Computed values

formula & symmetry & functional & result \\
\hline
Ca$_{4}$FeAl$_{5}$Si$_{6}$O$_{24}$(OH)$_{2}$ & Pm & r²SCAN+U & ΔE$_{hull}$ 2 meV per atom; crystal density 3.41 g/cm3 \\
SrCaN & R3m & r²SCAN+rVV10 & ε$_{2}$ at 0.5 eV excluding the intraband (Drude) term 0.00; ε$_{2}$ at 0.75 eV excluding the intraband (Drude) term 0.00; ε$_{2}$ at 1 eV excluding the intraband (Drude) term 0.00; ε$_{2}$ at 1.25 eV excluding the intraband (Drude) term 0.00; ε$_{2}$ at 1.5 eV excluding the intraband (Drude) term 0.15; ε$_{2}$ at 2 eV excluding the intraband (Drude) term 3.3 \\